Calculated properties

As1 I6 P1 (No. 146); PBE0 (remark: doubtful: it includes the strain energy of another functional's geometry); energy relative to the composition-weighted average of PI3 and AsI3 in their R-3 forms: 19.91 meV/atom